DFT results

A neutral vacancy on the nickel sublattice (9-fold site) in Ni4Hf3Si2 (P31m) (periodic cell with 27 atoms) was studied in DFT (r2SCAN), where its density of states within about 0.4 eV of the Fermi level equals 0.647 states/eV per atom.
Platinum replacing cobalt in Al11Co (P-3m1) (substitution level 1/4) was studied in hybrid DFT (HSE06), where its density of states within about 0.4 eV of the Fermi level equals 0.341 states/eV per atom, its spin polarisation near the Fermi level equals -0.25 % and its largest spin moment on one atom equals 1.465 μB.
Within BLYP, a neutral vacancy on the aluminum sublattice in AlTaY (P4/nmm) (periodic cell with 24 atoms) is found to have a density of states within about 0.4 eV of the Fermi level of 1.030 states/eV per atom.
The neutral molybdenum self-interstitial in AlMoSr4O8 (Cmmm) (periodic cell with 28 atoms) was studied in BEEF-vdW, where its density of states within about 0.4 eV of the Fermi level equals 0.256 states/eV per atom, its spin polarisation near the Fermi level equals 46.14 % and its net spin moment of the cell equals 6.731 μB.